Task: estimate the HSE12 result for V8MoW3Ni4 (I4/mmm).
Answer: calculated bandgap energy 0.00 eV

Q: What does HISS give for a Pb2SeSn2Te3(010) slab (C2/m) (8.9 Å thick layer)?
A: The calculated bandgap energy is 1.15 eV.

Task: estimate the GGA-PBEsol result for InMn2O6Ta (R3).
Answer: highest spin moment of any atom 4.104 μB

Q: What does r2SCAN meta-GGA give for Ga substituting for Hg in Mg3HgSe4 (P-43m) (1 in 4)?
A: The substitution energy E_sub is 0.22 eV.

Q: What does HSE12 give for Nb2Au (Fmmm)?
A: The calculated bandgap energy is 0.00 eV.

Q: What does rev-vdW-DF2 give for a Si10VW4(001) slab (Fmmm) (11.3 Å thick layer)?
A: The calculated bandgap energy is 0.00 eV.

Q: What does HSE06 hybrid DFT give for the (100) surface of Zr2Nb (P4/nmm) (8.3 Å film)?
A: The work function Φ is 3.19 eV.

Task: estimate the r2SCAN meta-GGA result for a Li substitutional on Ti (LiTi) in ramsdellite titanium dioxide (Pnma) (1 of 8 replaced).
Answer: substitution energy E_sub 9.99 eV

Q: What does HSE06+D3 give for an atomically thin sheet of Mo3Se4Te4W (Cm) (layer number N = 1)?
A: The average distance from each atom to its closest neighbor is 2.578 Å, the vertical distance between the top and bottom atoms is 3.464 Å, the a is 3.379 Å and the length of lattice vector b is 11.71 Å.

Task: estimate the r2SCAN meta-GGA result for Nb substituting for Rh in PdRhSe3 (R-3) (1 in 6).
Answer: density of states within about 0.4 eV of the Fermi energy 0.534 states/eV per atom

Q: What does SCAN+rVV10 give for AuCa2Ga (P4/mmm)?
A: The density of states within about 0.4 eV of the Fermi energy is 0.543 states/eV per atom.

Task: estimate the r2SCAN meta-GGA result for Ag4Cd2GeS8Si (Pm).
Answer: CBM effective mass 0.20 m_0

Task: estimate the GGA-PBEsol result for a (010) film of IrRh2In3 (about 13 Å thick ({110} on the underlying cubic axes), with Tl for the outermost In).
Answer: work function Φ 4.62 eV

Task: estimate the HSE06 hybrid DFT result for Co substituting for Rh in Ir3Rh2 (I4/mmm) (1 in 10).
Answer: density of states within about 0.4 eV of the Fermi energy 0.760 states/eV per atom, electron spin polarization in an energy window around E_F 0.53 % and highest spin moment of any atom 2.435 μB

Q: What does GGA-PBEsol give for La4NiPdN4 (Cmmm)?
A: The density of states within about 0.4 eV of the Fermi energy is 0.350 states/eV per atom, the Voigt–Reuss–Hill shear modulus is 55.70 GPa, the polycrystalline Young's modulus (Hill) is 145.0 GPa, the energy relative to the composition-weighted average of La2NiN2 and La2PdN2 in their I4/mmm forms is 10.68 meV/atom, the Voigt-Reuss-Hill Poisson ratio ν_VRH is 0.301 and the v_L (polycrystal) is 5.074 km s⁻¹.

Task: estimate the GGA-PBEsol result for a TaZn4Zr5(110) slab (P4/mmm) (9.4 Å thick layer).
Answer: work function Φ 4.12 eV